{"compound": "L10 iron palladium", "system": "pressurized to 2.5 GPa", "method": "MEAM (force field)", "frequency of the lowest Γ-point optical mode (negative values denote imaginary frequencies) [cm⁻¹]": 133.2}